Calculated properties

| formula | space group | case | method | remark | result |
|---|---|---|---|---|---|
| reaction Al(N(CH3)2)(CH3O)* → Al(N(CH3)2)* + CH3O* on Al-terminated D023-ZrAl3(110) | - | - | RPBE//rev-vdW-DF2 | this method puts whole depositions too far uphill | reaction energy E_rxn, non-interacting separate adsorbates 0.15 eV |
| Ni in place of one Ti atom 0.6 Å below the Si/Ti-terminated C54-TiSi2(131) surface | - | axes a < b < c | RPBE on rescaled rev-vdW-DF2 geometries | the same calculation in rev-vdW-DF2 missed its lab check on pure metals | energy change on replacing one Ti with Ni (solid Ti and ferromagnetic solid Ni reservoirs) 0.82 eV; segregation energy ΔE_seg referenced to a like site 4.6 Å beneath the surface (negative values favour this site) -0.80 eV |
| Al3Ir | P63/mmc | free-standing 0.83 nm thick (10-10) film, 7 atomic layers, both faces Al-terminated, 300 K, current along [1-210] | PBEsol on rescaled r²SCAN geometries | not checked against measurements | ballistic conductance per unit width for a Fermi level shift of -0.2 eV 4.72 G₀/nm; ballistic conductance per unit width for a Fermi level shift of -0.1 eV 4.27 G₀/nm; ballistic conductance per unit width for a Fermi level shift of +0.1 eV 3.14 G₀/nm; ballistic conductance per unit width for a Fermi level shift of +0.2 eV 3.86 G₀/nm |
| fluorinated wurtzite ZnO(10-10), with 11.9 F per nm² | - | surface Zn atom (bonded to O and 2 F, and to N of the adsorbate; 0.2 Å below the adsorbate-free surface's top heavy atom) beside intact adsorbed pyridine, coverage 0.75 per nm² | PBEsol ΔSCF on r²SCAN+rVV10 geometries | its lab check passed, but had no case like this; the surface is metastable, as it has a lower form; its calibration, in a metal, may not carry over; a bond of the surface opens | BE(Zn 2p3/2) relative to E_vac of the surface prior to adsorption (single-line experimental calibration) 1028.14 eV |
| adsorbate-free Al (111) facet | - | surface Al atom (bonded to 3 Al, and to 3 F of the adsorbate; 1.2 Å above the adsorbate-free surface's top heavy atom) beside the adsorbed product of the step WF5* → WF4* + F* (earlier: WF6 dissociates at its bond to F), adsorption density 0.91 nm⁻² | RPBE ΔSCF on r²SCAN+rVV10 geometries | its lab check passed, but had no case like this; not fully relaxed in its magnetic state; may be in another magnetic state; the product may have lower forms | Al 2p3/2 binding energy (referenced to the Fermi level, calibrated to one measured line) 74.58 eV; binding energy offset of the aluminum 2p3/2 photoemission peak from the substrate's own peak 1.94 eV |
| bixbyite In2O3 | Ia-3, #206 | complex of a N-for-O substitution and a Ti-for-In substitution, charge +1, spin 1/2, on the In site with 6 O at a mean 2.19 Å, about C1 symmetry, nucleus: N with 1 Ti at 2.02 Å and 3 In at 2.21 to 2.50 Å, part of the defect and with the most spin | r²SCAN on HSE06 geometries | this charge is never the stable one | CQ(¹⁴N) 4.75 MHz; local spin population from Voronoi analysis 0.793 electrons |
| amorphous phase of Na2Si2O5 | - | one H2 molecule, at one cell's bottleneck, in a ring of 2 Na, 4 Si and 6 O atoms, centred 2.25 Å from the nearest atom of the undisturbed glass, closest contact H to O 2.10 Å | r²SCAN+rVV10 | not checked against measurements; a learned potential made the glass; one of the path's saddles is unconfirmed, so the barrier may be too low | ETS − E_gas for permeation (TS: highest point of the easiest path through the glass, gas: free-gas reference state) 0.42 eV; overall diffusion barrier along the optimal minimum-energy path (MEP) through the glass, referenced to the lowest-energy site 0.60 eV; zero-point contribution to the permeation barrier 0.14 eV |
| the gas-phase ligand exchange SiF4 + BCl3 → SiClF3 + BCl2F | - | - | transition-state theory with Eckart tunneling on ωB97M-V//ωB97X-D3(BJ) | not checked against measurements | common logarithm of the limiting high-pressure reaction probability per collision at 100 °C -20.1; common logarithm of the limiting high-pressure reaction probability per collision at 200 °C -16.8; common logarithm of the limiting high-pressure reaction probability per collision at 300 °C -14.7; common logarithm of the limiting high-pressure reaction probability per collision at 400 °C -13.1 |